{"formula": "Ni7GaB2", "sg": "I4/mmm", "xc": "r2SCAN", "imaginary part of the interband dielectric function at 3 eV": 12, "imaginary part of the interband dielectric function at 5 eV": 7.8}
{"formula": "WO2(TeO3)", "sg": "Cc", "xc": "r2SCAN", "⟨V_Bader⟩(W) [Å3]": 8.9, "⟨V_Bader⟩(Te) [Å3]": 16.4, "⟨V_Bader⟩(O) [Å3]": 14.7}
{"formula": "Zr4PtZn", "sg": "I422", "xc": "r2SCAN", "real part ε_1 of the complex permittivity for 633 nm light": -8.4, "imaginary part of the dielectric constant at a wavelength of 633 nm": 19}
{"formula": "NiAsF", "sg": "P2/m", "xc": "r2SCAN", "closest Ni–F contact distance [Å]": 2.01, "distance between nearest arsenic atoms [Å]": 2.41}
{"formula": "CH6N6O5", "sg": "P-1", "xc": "r2SCAN+rVV10", "electron band mass [m0]": 19.00}
{"formula": "BaMo2O2(P2O7)2", "sg": "P21/c", "xc": "r2SCAN+U", "B/G": 2.09, "v_l [km s⁻¹]": 5.62, "shear sound velocity [km s⁻¹]": 3.04, "v_m [km s⁻¹]": 3.39, "θ_D [K]": 426, "minimum lattice contribution to the thermal conductivity [W/mK]": 1.2}
{"formula": "As5Te7I", "sg": "Cm", "xc": "r2SCAN+rVV10", "electron density-of-states effective mass [m0]": 0.50, "effective density of states in the conduction band at 300 K [per cm³]": 8.8e+18, "spacing of the two lowest CBs [eV]": 0.08, "m_h* [m0]": 0.46, "m_h* (DOS) [m0]": 1.3, "effective valence band density of states (300 K) [per cm³]": 3.7e+19}
{"formula": "BaNb2O6", "sg": "P-31m", "xc": "r2SCAN", "effective mass of conduction electrons within the a–b plane [m0]": 1.7}